Simulation summary

V5RuSi2 (vanadium ruthenium silicide) (P-4m2, #115) by DFT-PBEsol (remark: without LO-TO splitting) -> maximum zone-center phonon frequency (no LO-TO splitting) 389 cm-1
PoCl2 (P4/mmm, #123), started as P4/mmm by PET-MAD-S 1.6 (machine-learned potential) (remark: without LO-TO splitting) -> maximum zone-center phonon frequency (no LO-TO splitting) 175 cm-1
Mn3FeAl4 (P4/mmm) by PET-OMat-S (machine-learned potential) (remark: doubtful: it relaxed to a cell whose proportions differ from the given one's by over 8%; without LO-TO splitting) -> maximum zone-center phonon frequency (no LO-TO splitting) 343 cm-1
ordered BeS0.5Se0.5 (I-42d, #122) by PET-OMAD-S (machine-learned potential) (remark: without LO-TO splitting) -> maximum zone-center phonon frequency (no LO-TO splitting) 626 cm-1
K2Cd (P6/mmm) by MACE-MPA-0 (machine-learned potential) (remark: without LO-TO splitting) -> maximum zone-center phonon frequency (no LO-TO splitting) 109 cm-1
NaSr2Ca2B3N6 (Fmmm, #69) by SevenNet-l3i5 (machine-learned potential) (remark: without LO-TO splitting) -> maximum zone-center phonon frequency (no LO-TO splitting) 1750 cm-1
calcium indium sulfide (CaIn2S4) (R3m, #160) by PET-OMAD-S+D3(BJ) (machine-learned potential) (remark: without LO-TO splitting) -> maximum zone-center phonon frequency (no LO-TO splitting) 348 cm-1
CdCrSi4O10 (P4/ncc) by SevenNet-0 (machine-learned potential) (remark: without LO-TO splitting) -> maximum zone-center phonon frequency (no LO-TO splitting) 1178 cm-1
Pb2SnHf3O9 (P4/mmm) by MACE-MPA-0 (machine-learned potential) (remark: without LO-TO splitting) -> maximum zone-center phonon frequency (no LO-TO splitting) 746 cm-1
Hf2PdN (hafnium palladium nitride) (Cmcm, #63) by MACE-MPA-0 (machine-learned potential) (remark: without LO-TO splitting) -> maximum zone-center phonon frequency (no LO-TO splitting) 403 cm-1
HfMnIrGe (hafnium manganese iridium germanide) (F-43m, #216) by DFT (LDA) (remark: without LO-TO splitting) -> maximum zone-center phonon frequency (no LO-TO splitting) 231 cm-1
NaCu2AsSe4 (P-42m, #111) by PET-OMAD-S (machine-learned potential) (remark: without LO-TO splitting) -> maximum zone-center phonon frequency (no LO-TO splitting) 217 cm-1